Computed values

We ran transition-state theory on HSE06-D3(BJ)//r2SCAN+rVV10 on the reaction O-Si(OEt)3* + H2O → O-Si(OH)(OEt)2* + EtOH (co-reactant's ligand exchange; following O-H* + Si(OEt)4 → O-Si(OEt)3* + EtOH; the grafted Si is bonded to one O of the surface) on α-cristobalite SiO2(101) with 4.9 single silanols per nm² (1.63 nm² cell) (remark: r2SCAN+rVV10 missed its lab check on barriers; a higher saddle may lie on the way) and found that its log10(k/s⁻¹) from the adsorbed state at 300 °C is -0.1 and its log10(k/s⁻¹) from the adsorbed state at 400 °C is 1.6.